Computed values

Calculations on a free-standing ZrO2 slab (parent phase: antipolar orthorhombic Pbca, orientation: (010), cation layers: 6) (indexed using lattice parameters 10.1, 5.3 and 5.1 Å, applied biaxial strain of +1.5%, nothing adsorbed) with r²SCAN+rVV10 (remark: not checked against measurements) yield an effective coordination number (ECN) in cation layer 1 from the surface, top and bottom averaged of 5.1, an effective coordination number (ECN) in cation layer 2 from the surface, top and bottom averaged of 6.7 and an effective coordination number (ECN) in cation layer 3 from the surface, top and bottom averaged of 6.8.